Compound & Space group & Theory & Result \\
\hline
rhombohedral IrPt & R-3m & r²SCAN & unscreened Drude plasma energy 7.95 eV; minimum unscreened ħω_p over polarizations 7.06 eV; plasmonic quality factor −ε$_{1}$/ε$_{2}$ at 633 nm 0.95; solar absorptance of an opaque sample 19 %; T$_{lum}$ (film thickness 10 nm) 13 %; width of the hyperbolic region 0.00 eV \\
monoclinic Li$_{2}$SnSe$_{3}$ & Cc & r²SCAN+rVV10 & K$_{0}$ 30 GPa \\
hexagonal AcNiSb & P6$_{3}$/mmc & r²SCAN+rVV10 & cell volume per atom 25.4 Å³/atom \\
CuAuF5 & P-1 & r²SCAN & elastic shear modulus 17.5 GPa; modulus of elasticity in tension 45.8 GPa; Poisson coefficient 0.31; density 6.16 g/cm^3; modulus of hydrostatic compression 31.8 GPa; elastic anisotropy (universal index) 4.4 \\
BaAlBi2 & Cmcm & r²SCAN+rVV10 & partial DOS of Ba 5d states at E$_{F}$ per eV and Ba atom 0.16; partial DOS of Al 3p states at E$_{F}$ per eV and Al atom 0.18; partial DOS of Bi 6s states at E$_{F}$ per eV and Bi atom 0.038; partial DOS of Bi 6p states at E$_{F}$ per eV and Bi atom 0.33 \\
orthorhombic Er$_{5}$Pd$_{2}$In$_{4}$ & Pbam & r²SCAN & ΔE$_{f}$ -0.81 eV/atom \\
BaCuAl2 & R3m & r²SCAN & V$_{zz}$(Ba) -11.6 ×10²¹ V/m²; η$_{Q}$(Ba) 0.00; magnitude of C$_{Q}$(Ba) 66.2 MHz; highest nuclear quadrupole resonance frequency of barium 33.1 MHz; V$_{zz}$(Cu) 2.93 ×10²¹ V/m²; η$_{Q}$(Cu) 0.00 \\
Nb3Te2 & P21/m & r²SCAN & cell volume per atom 22.6 Å³/atom \\